Simulation summary

[LDA] TaSnS2Se2 (P3m1) (remark: doubtful: it includes the strain energy of another functional's geometry): formation enthalpy = -0.54 eV atom⁻¹
[mBEEF] Pd2NiTi3Ge3 (Amm2), +4.5% strain applied along the [100] axis: density of states N(E) averaged over approximately EF ± 0.2 eV = 0.557 states/eV per atom, energy relative to the unstrained structure = 14.98 meV/atom, stress along the uniaxial loading direction (positive for tension) = 7.072 GPa
[LDA] Mo5V2Ta (I4/mmm): calculated electronic band gap = 0.00 eV
[SevenNet-l3i5 (machine-learned potential)] BaO4I2 (Ccce): formation enthalpy = -1.01 eV atom⁻¹